Calculated properties

MoAsF (R3m), +0.75% uniaxial strain along [1-100] | rVV10 (remark: doubtful) | effective mass of electrons 1.01 mₑ
ordered WSe0.25S1.75 (Cm), (100) biaxial strain, ε = -3.6% | PBE+D3(BJ) (remark: doubtful) | effective mass of electrons 0.40 mₑ
Cu2InAlTe4 (I-4), +2.4% strain along [110], no Poisson relaxation | LDA (remark: doubtful: the gap is so narrow that the bands may be inverted) | effective mass of electrons 0.04 mₑ
Li2GeMoO6 (R-3), at 2 GPa | PBEsol (remark: doubtful) | effective mass of electrons 1.49 mₑ
Li2SbBiO6 (R3) | PBEsol | effective mass of electrons 0.45 mₑ
InF3 (R-3c) | revTPSS | effective mass of electrons 0.49 mₑ
ordered Sn0.5Ge0.5S (Pmn2_1) | LDA (VWN) | effective mass of electrons 0.35 mₑ
ordered In0.75Al0.25N (Pm), (001) biaxial strain, ε = +3% | PBEsol+D3(BJ) (remark: doubtful: the gap is so narrow that the bands may be inverted) | effective mass of electrons 0.05 mₑ
SrGa2O4 (Cc) | LDA | effective mass of electrons 0.35 mₑ
SnSiC2 (P63mc) | r2SCAN | effective mass of electrons 0.31 mₑ
CsNaI2 (P-3m1) | r2SCAN | effective mass of electrons 0.35 mₑ
InGa4YN6 (P3m1), (0001) biaxial strain, ε = -1.5% | WC | effective mass of electrons 0.15 mₑ
InGa2Al3P6 (Cm), ε_[001] = -1.6%, uniaxial | PBEsol | effective mass of electrons 0.36 mₑ
ordered KBr0.75Cl0.25 (Im-3m) | r2SCAN+D4 | effective mass of electrons 0.36 mₑ
vacancy-ordered double perovskite K2SeBr6 | r2SCAN+rVV10 | effective mass of electrons 0.39 mₑ
Zn6GaAl3O12 (Cm), (001) biaxial strain, ε = +2% | r2SCAN | effective mass of electrons 0.28 mₑ